Q: What does DFT (PBEsol) give for the band of the torsion of OH bonded to Hf (mixed with the bend of OH bonded to Hf; motion of the slab's own bonds; one mode per cell) at the reacting site after the step O-H* + O-Hf(OH)3* → (O)2Hf(OH)2* + H2O (earlier: HfCl4 binds at O-H and loses Cl as HCl, then H2O replaces the grafted group's Cl with OH, releasing HCl (three times)) on hydroxylated (-111) surface of monoclinic HfO2 with 2.3 terminal OH/nm² and 2.3 bridging OH/nm² (simulation cell of 1.3 nm²) (remark: such values missed their lab check in r2SCAN+rVV10; the product may have lower forms; less sure, as it couples to atoms that were held)?
A: The harmonic wavenumber is 296 cm-1.

Q: What does rev-vdW-DF2 give for the band of the twist of SiH2 bonded to two O (mixed with the bend of OH bonded to two Zn; one mode per cell) at the reacting site after the step O-H* + O-SiH2(NHtBu)* → (O)2SiH2* + tBuNH2 (earlier: SiH2(NHtBu)2 binds at O-H and loses NHtBu as tBuNH2) on OH-terminated amorphous InGaZnO4 (6.9 OH nm⁻²) (simulation cell of 1.2 nm²) (remark: such values missed their lab check in r2SCAN+rVV10; one small patch, and a learned potential made the glass; the product may have lower forms)?
A: The harmonic wavenumber is 713 cm-1.